With PET-OMat-S (machine-learned potential), we obtain for CaTaTe3 (space group P6_3/mmc) a softest optical mode frequency at q = 0 (negative if unstable) of -117.0 1/cm. With PET-OMAD-S (machine-learned potential), we obtain for Ir2Pt2GeSi3 (space group Pm) a softest optical mode frequency at q = 0 (negative if unstable) of 59.29 1/cm. With DFT-PBEsol, we obtain for ordered Sn0.5Ge0.5O2 (space group Cmmm) (under uniaxial strain of +3% in the [100] direction) a softest optical mode frequency at q = 0 (negative if unstable) of 129.3 1/cm. Calculations on Pb2MgS2Se (space group P-3m1) (+3% equibiaxial strain in (0001), other strain components zero) with DFT-PBEsol yield a softest optical mode frequency at q = 0 (negative if unstable) of 44.40 1/cm. With PET-OMat-S (machine-learned potential), we obtain for indium oxide fluoride (space group Fddd) (+4.5% shear deformation between [100] and [010]) a softest optical mode frequency at q = 0 (negative if unstable) of -31.64 1/cm. Calculations on TlIn3As4 (space group P3m1) with GFN1-xTB (tight binding) yield a softest optical mode frequency at q = 0 (negative if unstable) of 18.15 1/cm. Calculations on Cu6PdSn (space group P4/mmm) with SevenNet-l3i5 (machine-learned potential) yield a softest optical mode frequency at q = 0 (negative if unstable) of 92.17 1/cm. With DFT-r2SCAN, we obtain for MnPtGa (space group F-43m) (remark: not the ground state) a softest optical mode frequency at q = 0 (negative if unstable) of 157.5 1/cm. Calculations on CoNiSi4 (space group P4/mmm) (under uniaxial strain of -2% in the [001] direction) with DFT-PBE yield a softest optical mode frequency at q = 0 (negative if unstable) of 167.5 1/cm. With rVV10, we obtain for GeBiSbS4 (space group R3m) a softest optical mode frequency at q = 0 (negative if unstable) of 40.70 1/cm. Calculations on pyrite-type magnesium ditelluride (+0.75% isotropic strain within the (111) plane) with DFT-PBE yield a softest optical mode frequency at q = 0 (negative if unstable) of 55.23 1/cm. With SevenNet-l3i5 (machine-learned potential), we obtain for Ti3TaO8 (space group Immm) a softest optical mode frequency at q = 0 (negative if unstable) of 79.58 1/cm. With PET-OMAD-S (machine-learned potential), we obtain for cubic perovskite barium zirconium oxide (using the SrZrO3 cell parameters) a softest optical mode frequency at q = 0 (negative if unstable) of 108.2 1/cm. Calculations on In5PAs2Sb2 (space group Cm) with PET-OMat-S (machine-learned potential) yield a softest optical mode frequency at q = 0 (negative if unstable) of 37.25 1/cm. With rev-vdW-DF2, we obtain for hexagonal boron nitride (-2.4% axial strain along [11-20] at fixed cross-section) a softest optical mode frequency at q = 0 (negative if unstable) of 31.49 1/cm. Calculations on a 2D sheet of PbZnSe2 (+1.5% in-plane biaxial strain) with DFT (LDA) yield a softest optical mode frequency at q = 0 (negative if unstable) of 23.88 1/cm. Calculations on GaAl2BN4 (space group Pm) with PET-OMAD-S (machine-learned potential) yield a softest optical mode frequency at q = 0 (negative if unstable) of 93.57 1/cm. Calculations on copper monoxide (space group P4_2/mmc) (+1.5% isotropic strain within the (001) plane) with PET-OMat-S (machine-learned potential) yield a softest optical mode frequency at q = 0 (negative if unstable) of 167.5 1/cm. Calculations on InBP2 (space group P-4m2) with PET-MAD-S 1.6 (machine-learned potential) yield a softest optical mode frequency at q = 0 (negative if unstable) of 54.45 1/cm. With DFT-PBEsol, we obtain for Cu2GaAlO4 (space group P-3m1) a softest optical mode frequency at q = 0 (negative if unstable) of 60.99 1/cm and a one-third of the trace of the high-frequency dielectric tensor of 5.787. With MACE-MPA-0 (machine-learned potential), we obtain for Mg2CuZnO4 (space group P4/mmm) a softest optical mode frequency at q = 0 (negative if unstable) of 137.8 1/cm. Calculations on magnesium germanium nitride (space group P3m1) (+1% isotropic strain within the (0001) plane) with PET-OMAD-S (machine-learned potential) yield a softest optical mode frequency at q = 0 (negative if unstable) of 158.1 1/cm. With MACE-MPA-0 (machine-learned potential), we obtain for Li2TaSbO6 (space group R3) a softest optical mode frequency at q = 0 (negative if unstable) of 152.5 1/cm. With PET-OMat-S (machine-learned potential), we obtain for ordered Ta0.5Nb0.5Ga3 (space group P4/mmm) a softest optical mode frequency at q = 0 (negative if unstable) of 83.06 1/cm. Calculations on ordered Mg0.75Zn0.25O (space group Pm-3m) (+1% isotropic strain within the (001) plane) with rigid-ion Morse (force field) yield a softest optical mode frequency at q = 0 (negative if unstable) of 174.4 1/cm. With DFT-PBEsol, we obtain for antifluorite dilithium selenide (space group Fm-3m) a softest optical mode frequency at q = 0 (negative if unstable) of 288.0 1/cm, a one-third of the trace of the high-frequency dielectric tensor of 4.428, an isotropically averaged refractive index n(λ → ∞) of 2.104 and a birefringence (ne − no) of 0.000. When unstrained Al4C3 (hexagonal, R-3m) is measured, the refractive index is 2.7 (at 589 nm). Calculations on rhombohedral tetraaluminium tricarbide (space group R-3m) (+3% equibiaxial strain in (0001), other strain components zero) with DFT-PBEsol yield a softest optical mode frequency at q = 0 (negative if unstable) of 169.6 1/cm, a one-third of the trace of the high-frequency dielectric tensor of 8.429 and an isotropically averaged refractive index n(λ → ∞) of 2.903. In the lab, unstrained ZnF2 (rutile, P42/mnm) shows a refractive index of 1.497 (single crystal). With DFT-PBE, we obtain for rutile zinc(II) fluoride (+3% axial strain along [001] at fixed cross-section) a softest optical mode frequency at q = 0 (negative if unstable) of 84.80 1/cm, a one-third of the trace of the high-frequency dielectric tensor of 2.553, an isotropically averaged refractive index n(λ → ∞) of 1.598 and a birefringence (ne − no) of 0.040. With PET-MAD-S 1.6 (machine-learned potential), we obtain for HfSiC2 (space group Cm) a softest optical mode frequency at q = 0 (negative if unstable) of 77.23 1/cm. With DFT-PBE, we obtain for Cs3RbPt2Cl12 (space group P-4m2) (+4.5% shear strain between [001] and [100]) a softest optical mode frequency at q = 0 (negative if unstable) of 29.66 1/cm, a one-third of the trace of the high-frequency dielectric tensor of 2.947 and an isotropically averaged refractive index n(λ → ∞) of 1.717. With PET-OMat-S (machine-learned potential), we obtain for Zn4SiIBr3 (space group P-43m) a softest optical mode frequency at q = 0 (negative if unstable) of -123.8 1/cm. With DFT-PBE, we obtain for a 2D sheet of cadmium diiodide a softest optical mode frequency at q = 0 (negative if unstable) of 44.61 1/cm.